Calculated properties

r2SCAN+rVV10 on rescaled rev-vdW-DF2 geometries gives migration of the B atom deeper into Ru at its (101̄0) surface (from the most stable adsorbed state of B to its most stable absorbed state at depth ≤ 2.15 Å, at 1.4 atoms/nm²) (remark: not checked against measurements) an overall electronic energy barrier (w/o ZPVE) of 1.57 eV.
RPBE on rescaled r2SCAN geometries predicts that a free-standing 1.23 nm thick (100) film of Ni2Si (Pnma) (30 atomic layers, both faces Ni-terminated and cut 0.63 Å above the next Ni layer) (remark: this method missed its lab check on elements' work functions) has a workfunction ϕ of 4.60 eV.